Calculated properties

rev-vdW-DF2 run on AlH(N(CH3)3) adsorbed on Ru(0001) finished: nearest-neighbour Al_ads–Ru_surf distance = 2.44 Å, nearest-neighbour H_ads–Ru_surf distance = 1.71 Å, Al–N bond length in the adsorbate = 2.01 Å, C–N bond length in the adsorbate = 1.49 Å, Al–H bond length in the adsorbate = 1.90 Å